N at a vacancy of Pt near Pt on Al's site in Pt2Al3 [P-3m1, No. 164] (replacing one 1a Al atom) was studied in PBEsol (remark: not checked against measurements), where its formation energy relative to the N_i–V_Al pair, vacancy on the 1an Al site equals -0.34 eV.